First-principles data

HSE06 gives cubic Na3(SeO4)F (#215) a theoretical smallest direct band-gap energy Eg,dir of 6.44 eV.
r2SCAN with independent particles and HSE06's gap, at long wavelengths gives Sr8Al12O21Te2 (Cm) a long-wavelength birefringence in the independent-particle approximation of 0.042 and an index of refraction n(λ → ∞) at the independent-particle level of 1.85.
r²SCAN gives orthorhombic YSc2Se3Cl3 (#59) a r2SCAN electronic dielectric constant of 5.20.
r2SCAN+D4 predicts that trigonal Ta2BSe2 (#164) has an atomic volume of 18.1 A^3/atom.